Computed values

## gaseous Ga(MeCp)
PBE0-D3(BJ) results
permanent dipole moment: 0.37 D
orbital energy of the HOMO: -6.61 eV
calculated H-L gap: 6.29 eV
zero-point vibrational energy (ZPVE): 291.3 kJ/mol
S°_298: 351 J/(mol K)
harmonic ν̃ of the most intense IR band: 804 cm⁻¹

## CH2CHCH on Si-terminated TaSi2(10-12)
r2SCAN+rVV10//rev-vdW-DF2 results
remark: the same calculation in rev-vdW-DF2 missed its lab check
formation energy with CH4(g) and H2(g) as reference states: 2.52 eV

## amorphous SiO2 on (-201) β-Ga2O3, O atom (bonded to 1 Si at 1.66 Å and 3 Ga at 2.05 to 2.21 Å; 1.3 Å into the β-Ga2O3 from the interface) in a stack
PBEsol ΔSCF on HSE06 geometries results
remark: atoms' shifts narrowly missed their lab check; one small model of the interface
O 1s binding energy shift with respect to the average peak position within the β-Ga2O3: 1.07 eV
initial-state part of the O 1s shift (relative to the mean line inside the β-Ga2O3): 0.76 eV
final-state (screening) part of the O 1s shift (relative to the mean line inside the β-Ga2O3): 0.31 eV

## Si44O66 model of amorphous SiOₓ with x = 1.5, reaction Si-O + HF → Si-F + H-O of one molecule with one Si-O bond, at one 1.63 Å bond picked as typical, with the attacked Si bonded to 3 O and 1 Si, and the leaving O to 2 Si at an angle of 146° to the bond, with the molecule beside it, before it reacts
r2SCAN+rVV10 results
remark: the glass is a bond-switching model
QTAIM charge of the attacked Si center: 2.46 e
Bader effective charge of the departing O atom: -1.64 e
Bader charge of the fluorine from the molecule: -0.79 e
net Bader charge on the transferring H: 0.75 e

## EtI adsorbed on Si(100)-(2×1), with one OH and one H on each dimer, and every OH on the same side of the row, molecular adsorption, coverage 0.85 nm⁻²
rev-vdW-DF2//r2SCAN+rVV10 results
remark: not checked against measurements
adsorption energy E_ads (negative = exothermic): -0.43 eV

## polar orthorhombic ZrO2 (space group 29) with a cation-site Si fraction of 6.25%, zero stress, one Zr30Si2O64 special quasirandom structure (SQS)
DFT-PBEsol results
remark: not checked against measurements
calculated energy gap (counting any defect levels): 3.8 eV

## a-InZnO (In:Zn = 1:1), O atom (bonded to 3 In and 1 Zn; 3.05 Å from the defect) at an O vacancy (charge +2; the missing O was bonded to 2 In and 1 Zn; nearest metals In at 2.0 Å, In at 2.1 Å, Zn at 2.8 Å, Zn at 3.3 Å and Zn at 3.5 Å)
DFT-r2SCAN results
remark: such values missed their lab check; a learned potential made the glass; the sign means little, as η is near 1
¹⁷O quadrupole coupling constant (C_Q): -2.28 MHz
quadrupolar asymmetry parameter η_Q: 0.94

## dissociation of adsorbed SiCl3OH into adsorbed SiCl3 and OH on Si-terminated hexagonal MoSi2(10-11)
rev-vdW-DF2 results
remark: this method missed its lab check
forward barrier E_a,fwd, referenced to the adsorbed reactant: 0.65 eV
apparent activation energy relative to the gas-phase reactant: 0.10 eV

## Si2N2O (disilicon dinitride oxide) (Cmc21), O-on-N antisite defect paired with substitutional F on the O site (O_{N}–F_{O}), charge state 0
DFT-r2SCAN results
q_Bader(O) for one atom 4.3 Å from the defect center: -1.63 e
q_Bader(O) for one atom 4.5 Å from the defect center: -1.63 e
q_Bader(N) for one atom 4.7 Å from the defect center: -2.31 e
q_Bader(N) for one atom 4.9 Å from the defect center: -2.31 e

## gaseous SnCl3(NCO), name: trichloro(isocyanato)tin
r2SCAN-D4//ωB97X-D3(BJ) results
remark: not checked against measurements
ionization energy without geometry relaxation: 10.88 eV
AIE: 10.64 eV
vertical EA: 1.29 eV
EA (adiabatic): 2.66 eV
vertical detachment energy (VDE) of the anion: 3.82 eV

## gas-phase DI process e⁻ + GaF(OH)2 → 2e⁻ + GaF(OH)⁺ + OH
PBE0-D3(BJ)//ωB97X-D3(BJ) results
remark: not checked against measurements
E_th (thermochemical, 0 K): 12.64 eV

## amorphous gallium zinc oxide (Ga:Zn = 2:1 in atomic ratio) with interstitial hydrogen
DD-PBE0 results
remark: a learned potential made the glass; not checked against measurements
sample-to-sample spread (1σ) in the +1/-1 transition level, with each charge at its most stable site and only the hydride form at charge -1: 0.21 eV
standard deviation across samples of the thermodynamic (+1/-1) transition level, each charge state at its most stable site: 0.18 eV

## Cu diffusion along the (10-12)[1-210] symmetric tilt grain boundary in hcp Ru
RPBE results
remark: the same calculation in r2SCAN missed its lab check
vacancy-mediated migration barrier of substitutional Cu on Ru sites along [1-210], as an Cu–vacancy pair: 2.10 eV
vacancy-mediated migration barrier of substitutional Cu on Ru sites along [10-1-1], as an Cu–vacancy pair: 2.34 eV
migration energy of the Cu interstitial or interstitialcy along [1-210]: 0.67 eV

## I in place of one Nb atom 2.2 Å below the Nb(110) surface
RPBE on rescaled rev-vdW-DF2 geometries results
remark: the same calculation in rev-vdW-DF2 missed its lab check on pure metals
formation energy of substitutional I on the Nb site relative to HI(g) − 1/2 H2(g) and Nb(s): 2.26 eV
impurity segregation energy, E(this site) − E(same site type 4.6 Å deep): 0.61 eV

## the aqueous cleavage of the Ge-F bond of [GeF4-F]⁻ by acid hydrolysis with H3O⁺, 3 further explicit waters, etchant at 1 mol/L, associative path
ωB97M-V/C-PCM//B3LYP-D4 results
remark: this method missed its lab check; a structure keeps a stray imaginary mode
ΔG of TS1 for Ge-O bond formation at 25 °C with respect to the separate reactants: 34.6 kJ/mol

## In(OH2)⁺ → In⁺ + H2O (gas phase)
ωB97M-V//ωB97X-D3(BJ) results
remark: not checked against measurements
fragmentation energy at 0 K: 0.86 eV